{"formula": "LaRuSi2", "sg": "Cmcm", "xc": "PBEsol", "density [g/cm³]": 6.582, "mean distance to the nearest neighbour [Å]": 2.573, "lattice constant a [Å]": 4.270, "lattice constant b [Å]": 16.89, "lattice constant c [Å]": 4.144, "mean distance from the Ru site to its 4 nearest neighbours [Å]": 2.368}